| formula | symmetry | system | theory | remark | result |
|---|---|---|---|---|---|
| reaction Al(CH3)2Cl* → Al(CH3)2* + Cl* on Al-terminated RuAl(100) precovered with 1.9 chd per nm² | - | 1.61 nm² cell, chd: 1,3-cyclohexadiene | harmonic transition-state theory on RPBE//rev-vdW-DF2 | may be too fast, as any rise to the separated fragments isn't counted | log10(k_f/s⁻¹) at 200 °C 7.8; log10(k_f/s⁻¹) at 300 °C 8.7; log10(k_f/s⁻¹) at 400 °C 9.4; log₁₀ of the reaction probability per gas-surface collision at 300 °C, without blocking by the layer -6.4 |
| isolated Zr adatom at a close-packed step edge of Rh(100) | - | - | transition-state theory on PBEsol | the same calculation in r2SCAN+rVV10 missed its lab check on barriers | k_terrace per path for hopping (T = 25 °C) 0.032 s⁻¹; k_terrace per path for hopping (T = 100 °C) 19 s⁻¹; k_terrace per path for hopping (T = 250 °C) 28000 s⁻¹; k_terrace per path for hopping (T = 400 °C) 1.6e+06 s⁻¹ |
| cubic HfO2 (111) slab model (space group P-43m, 5 cation layers, no substrate) | - | each surface carrying 4 added H2O per 44 Å² | PBEsol on r2SCAN+rVV10 geometries | not checked against measurements; the film left that phase as it relaxed, and what it became depends on the search | slab energy in excess of the bulk crystal and free H2O at 0 K, divided by the total area of both surfaces -0.572 J/m2; E_rel w.r.t. monoclinic P21/c bulk and H2O(g) at 0 K -2.7 meV per cation |
| GaAlAs2 (P-4m2) with Cd on 12.5% of the Al sites (1.4×10²¹ cm⁻³) | - | ordered alloy, periodic array of neutral dopants, at the undoped r2SCAN lattice, no spin-orbit coupling | r2SCAN meta-GGA | not checked against measurements | penetration of the Fermi level into the valence band of the impurity-free host with as many holes in a uniform negative background 0.285 eV |
| gaseous InMeCl | - | name: chloro(methyl)indium | binary-encounter-Bethe (BEB) theory on G0W0 levels//ωB97X-D3(BJ) | not checked against measurements | electron-impact ionization rate constant (Maxwellian EEDF, T_e = 2 eV) 4.9e-16 m³/s; electron-impact ionization rate constant (Maxwellian EEDF, T_e = 3 eV) 3.4e-15 m³/s; electron-impact ionization rate constant (Maxwellian EEDF, T_e = 5 eV) 1.9e-14 m³/s; electron-impact ionization rate constant (Maxwellian EEDF, T_e = 10 eV) 8.9e-14 m³/s |
| HCO on I-precovered Mo(110) (5.3 I/nm²) | - | 1.12 nm² surface supercell | rev-vdW-DF2 | - | net charge of the adsorbed species by Bader analysis -1.17 e; adsorption-induced work function change -0.02 eV; highest-frequency harmonic mode of the adsorbate 2963 cm⁻¹ |
| Ti2AlC | P63/mmc | He trapped at a vacancy of C | r2SCAN meta-GGA | not checked against measurements | common logarithm of the vacancy content per matrix atom that puts half of the He in He–vacancy complexes at 100 °C -2.5; common logarithm of the vacancy content per matrix atom that puts half of the He in He–vacancy complexes at 400 °C -1.5; common logarithm of the vacancy content per matrix atom that puts half of the He in He–vacancy complexes at 800 °C -1.1 |
| gaseous WMe3 | - | name: trimethyltungsten | binary-encounter-Bethe (BEB) theory on G0W0 levels//ωB97X-D3(BJ) | not checked against measurements | total electron-impact ionization cross section Q_ion(8 eV) 0.179 Å²; total electron-impact ionization cross section Q_ion(10 eV) 0.887 Å²; total electron-impact ionization cross section Q_ion(12 eV) 2.07 Å²; total electron-impact ionization cross section Q_ion(15 eV) 4.35 Å²; total electron-impact ionization cross section Q_ion(20 eV) 8.43 Å²; total electron-impact ionization cross section Q_ion(30 eV) 13.6 Å² |